Calculated properties

When the (001) surface of austenite (iron) (d_slab = 3.5 Å) is calculated with PW91 (remark: not the ground state), the density of states within about 0.2 eV of the Fermi energy is 0.944 states/eV per atom, the spin polarization around the Fermi energy is -54.67 % and the largest local magnetic moment (spin contribution) is 2.754 μ_B.

We ran PET-MAD-S 1.6 (machine-learned potential) on hexagonal ordered W₀.₅Mo₀.₅N (P6₃/mmc, hexagonal) and found that its formation energy is -0.4 eV atom⁻¹.

When bulk SiO2 (quartz, P3121) is measured, the band gap is 9.0 eV (approximate). When the (110) surface of orthorhombic tridymite (silicon dioxide) (C222₁, orthorhombic) (d_slab = 13.2 Å) is calculated with PBE+D3(BJ), the computed bandgap is 1.6 eV.

When a (100)-oriented orthorhombic intermetallic MoRuAl₄ surface (Cmmm, orthorhombic) (d_slab = 9.1 Å) is calculated with PBE, the γ_surf is 1.5 J/m^2.

When monoclinic ordered InSe₀.₁₂₅S₀.₈₇₅ (Cm, monoclinic) is calculated with PET-MAD-S 1.6 (machine-learned potential), the formation energy is -0.7 eV atom⁻¹.

We ran PBEsol on a (100)-oriented tetragonal LMP surface (I4̄, tetragonal) (d_slab = 9.7 Å) and found that its γ_surf is 0.6 J/m^2.

We ran r2SCAN+SOC on LaPt2Si2 (P4/nmm) (remark: doubtful: it includes the strain energy of another functional's geometry) and found that its formation energy is -1.2 eV atom⁻¹.

We ran LDA on a (110)-oriented gallium antimonide surface (d_slab = 17.1 Å) and found that its average nearest-neighbour interatomic distance is 2.611 Å, its vertical distance between the film's topmost and bottommost nuclei is 15.50 Å and its min. internuclear distance is 2.592 Å.

When In substituting for V in MnB2VO6 (R-3) (1 in 4) is calculated with PBE, the substitutional energy is 1.8 eV.

We ran r2SCAN+rVV10 on WMoS3Te (Pm) and found that its mh* (harmonic average over directions) is 0.888 m0.

We ran PBE+D3 on a (110)-oriented CuAu-type NaBi surface (d_slab = 12.0 Å) and found that its density of states within about 0.2 eV of the Fermi energy is 0.529 states/eV per atom.

In the lab, HfO2 (phase not stated) shows an electron affinity of 2.5 eV. We ran rev-vdW-DF2 on a (100)-oriented o-hafnia surface (Pca2₁, orthorhombic) (d_slab = 5.3 Å) and found that its EA is 3.5 eV.

When a Pb_{Ga} center in trigonal ordered In₀.₅Ga₀.₅P₀.₅Sb₀.₅ (P3m1, trigonal) ((0001) biaxial strain ε∥ = +2% (ordered-cell indexing), 1 of 9 sublattice sites) is calculated with PBE, the a-axis lattice constant is 4.359 Å, the lattice parameter c is 7.136 Å, the mean dopant-site bond length (CN = 4) is 2.944 Å and the change in average atomic volume is 0.441 %.

We ran SevenNet-l3i5 (machine-learned potential) on orthorhombic gallium aluminum arsenide (GaAl₅As₆) (Pmm2, orthorhombic) and found that its mean atomic volume is 24 Å3/atom.

We ran PET-OMAD-S (machine-learned potential) on Ga3PAsSb (Cm) and found that its G_Hill is 37.63 GPa and its isotropic Young's modulus in the Voigt–Reuss–Hill (VRH) scheme is 93.74 GPa.

When In3GaSe2S2 (Pm) is calculated with HSE06@PBE, the computed largest energy gap near the Fermi level is 2.250 eV and the computed energy separation between the highest filled and lowest empty states is 2.250 eV.

We ran RPBE on the (001) surface of NiFe (Cccm) (6.2 Å film) and found that its vacuum work function is 3.6 eV.

When a sheet of BiSbTe3 (Cm) (1 layer) is calculated with PBE+D3(BJ), the ionization energy is 5.1 eV.

When CsRbSnBr6 (F-43m) is calculated with HSE06, the computed bandgap is 2.5 eV.

When tetragonal ordered CsCaBr₂.₅Cl₀.₅ (I4/mmm, tetragonal) is calculated with PBE, the G_Hill is 11.08 GPa, the isotropic Young's modulus in the Voigt–Reuss–Hill (VRH) scheme is 28.12 GPa, the highest Gamma-point phonon wavenumber of the calculated cell is 230.0 1/cm, the νH is 0.269, the longitudinal wave velocity of the polycrystalline aggregate is 3.181 km s⁻¹ and the polycrystalline transverse sound velocity is 1.789 km s⁻¹.

We ran HSE03 on the (100) surface of TiSnO4 (I-4m2) (5.8 Å film) and found that its ionization energy is 7.3 eV.

We ran PBEsol on the (101̄0) surface of palladosilicide (palladium silicide) (d_slab = 16.8 Å) and found that its γ_surf is 1.7 J/m^2.

When the (100) surface of orthorhombic iron aluminum fluoride (FeAlF₅) (Immm, orthorhombic) (d_slab = 9.0 Å) is calculated with PBE, the ionization energy is 4.5 eV.

When a (001)-oriented NaCl-type thallium(I) iodide surface (d_slab = 7.1 Å) is calculated with PET-OMat-S (machine-learned potential), the γ_surf is 0.0 J/m^2.